cubic cesium hexabromoplatinate (Fm-3m, cubic), lattice parameters set to Cs2NpBr6 values
functional: MACE-MPA-0 (machine-learned potential)
Voigt–Reuss–Hill shear modulus: 4.20 GPa
isotropic Young's modulus in the Voigt–Reuss–Hill (VRH) scheme: 10.09 GPa
c11: 11.45 GPa
c12: 2.71 GPa
c44: 4.09 GPa
Voigt-Reuss-Hill Poisson ratio ν_VRH: 0.201